DFT results

Crystal	System	Functional	Remark	Binding energy E$_b$ of the oxygen 1s level with respect to the vacuum level of the surface without adsorbates (calibrated to one measured line) [eV]	E$_B$(O 1s) − E$_B$(substrate O 1s) [eV]
hydroxylated monoclinic HfO$_2$ (-111) facet with 2.3 terminal OH and 2.3 μ-OH groups per nm²	O atom (bonded to H and P; donating an H bond to O; O-P 1.56 Å) of intact adsorbed BuPO3H2, θ = 0.76 nm⁻²	PBEsol ΔSCF on r²SCAN+rVV10 geometries	its lab check passed, but had no case like this; at best metastable, as a reacted form is lower	537.79	2.44
amorphous SiO2 with 4.1 OH per nm²	surface O atom (bonded to Si, and to Si of the adsorbate; 0.3 Å below the adsorbate-free surface's top heavy atom; one of 2 alike) beside the adsorbed product of the step O-H* + O-Si(nPr)Cl2* → (O)2Si(nPr)Cl* + HCl (earlier: Si(nPr)Cl3 binds at O-H and loses Cl as HCl), coverage 0.69 per nm²	HSE06 ΔSCF on r²SCAN+rVV10 geometries	its lab check passed, but had no case like this; one small patch, and a learned potential made the glass; the surface is metastable, as it has a lower form; the product may have lower forms	538.25	0.08
amorphous Al$_2$O$_3$ with 7.2 OH groups/nm²	surface O atom (bonded to H and Al, and to Al of the adsorbate; 0.5 Å below the adsorbate-free surface's top heavy atom) beside intact adsorbed AlMeCl2, θ = 0.90 nm⁻²	HSE06 ΔSCF on r²SCAN+rVV10 geometries	its lab check passed, but had no case like this; one small patch, and a learned potential made the glass; the surface is metastable, as it has a lower form	538.13	2.14